- AuNb4 (space group Fmmm): PBEsol N(E) within ~0.2 eV of E_F 0.873 states/eV per atom
- Y2Hf2Co3 (space group R-3m): SevenNet-0 (machine-learned potential) (remark: doubtful: it relaxed to a cell whose proportions differ from the given one's by over 8%) ΔH_f -0.25 eV/atom
- Hf3In2 (space group R-3m): r2SCAN V/N 21.6 Å^3/atom
- BeHg3S2Te2 (space group R3m): SG4 single-crystal elastic constant C44 11.33 GPa, Poisson's ratio (Voigt–Reuss–Hill average) 0.368, longitudinal sound velocity v_l (polycrystalline) 3.153 km/s, aggregate shear-wave velocity V_S 1.439 km/s, θ_D from elastic constants 161.8 K
- C4H4Cl2 (space group P-1), at 1.5 GPa: HSE06+D3 V/N 12.2 Å^3/atom
- Zr8Fe3Pt (space group C222): HSE06 N(E) within ~0.4 eV of E_F 0.620 states/eV per atom
- Ge5Pb2Sn7 (space group Cm): r2SCAN ΔH_f 0.09 eV/atom
- Cu3LuNi4O12 (space group Im-3): SevenNet-0 (machine-learned potential) longitudinal sound velocity v_l (polycrystalline) 5.017 km/s, aggregate shear-wave velocity V_S 2.261 km/s, θ_D from elastic constants 356.2 K
- CoIrOs4Si2 (space group P-4m2), same cell size and shape as Mo4IrCoSi2: LDA N(E) within ~0.2 eV of E_F 1.191 states/eV per atom, DOS spin polarization near E_F -17.06 %, maximum spin magnetic moment on a single atom 1.112 Bohr magnetons, magnetocrystalline anisotropy per atom (positive favours an easy axis over an easy plane) -0.177 meV/atom, MAE per unit volume (positive for easy-axis anisotropy) -2.114 MJ/m³, orbital contribution to the magnetic moment of the most magnetic element 0.062 Bohr magnetons
- Co3FeSc2 (space group R-3m): HSE06 net spin moment 0.89 μB/atom
- CuNOTh (space group P4/nmm): MACE-MPA-0 (machine-learned potential) lowest optical-branch frequency at the BZ center (negative for an imaginary mode) -153.8 cm⁻¹
- GeSb2Se4 (space group I-4m2): vdW-DF3-opt1 V/N 25.8 Å^3/atom
- palladium: vdW-DF-cx B_0 201 GPa; vs measured: bulk modulus 189 GPa (isothermal)
- O1-NiO2 (space group P-3m1), +1.6% uniaxial strain along [1-100]: MGGAC (remark: doubtful) harmonic mean of the directional hole effective masses 2.001 m_0
- Cu2PtAl3 (space group P4/mmm): r2SCAN ρ_calc 8.267 g cm⁻³, mean nearest-neighbor separation 2.594 Å, unit cell dimension a 3.094 Å, c-axis length 8.461 Å, average nearest-neighbor distance at the 8-coordinate Cu site 2.591 Å
- AsCaZn (space group C2/m): SevenNet-l3i5+D3(BJ) (machine-learned potential) ΔH_f -0.79 eV/atom
- C28H14O6 (space group P21/c), at 4 GPa: LDA electron effective mass m* 1.75 m_0
- B6Nb4Zr (space group Cmmm), same cell size and shape as Nb4VB6: r2SCAN mean nearest-neighbor separation 2.085 Å, average nearest-neighbor distance at the 12-coordinate Zr site 2.456 Å
- FeNi6Zr (space group P4/mmm): AM05 N(E) within ~0.2 eV of E_F 0.542 states/eV per atom, DOS spin polarization near E_F -30.56 %, maximum spin magnetic moment on a single atom 2.999 Bohr magnetons
- ZrMoSi (space group I4/mmm): PET-OMat-S (machine-learned potential) ΔH_f -0.65 eV/atom
- Ge4Li4Y3 (space group Immm): HSE06 N(E) within ~0.4 eV of E_F 0.192 states/eV per atom
- HfSc2Zn3 (space group P4/mmm): r2SCAN N(E) within ~0.2 eV of E_F 0.766 states/eV per atom, G_Hill 49.13 GPa, Hill-averaged Young's modulus 125.6 GPa, single-crystal elastic constant C11 125.5 GPa, single-crystal elastic constant C12 79.41 GPa, single-crystal elastic constant C13 78.70 GPa
- SbSc4Te3 (space group Fmmm): PBEsol unit cell dimension a 8.205 Å, lattice parameter b 8.215 Å, c-axis length 11.64 Å, ρ_calc 5.795 g cm⁻³, mean nearest-neighbor separation 2.877 Å
- Sc4IrAg2Zn (space group R-3m), at 4 GPa: r2SCAN unit cell dimension a 4.670 Å, c-axis length 22.88 Å, ρ_calc 7.530 g cm⁻³, mean nearest-neighbor separation 2.801 Å, distance from scandium to the closest atom in its first coordination shell 2.751 Å, longest Sc–neighbour distance in the first coordination sphere 3.290 Å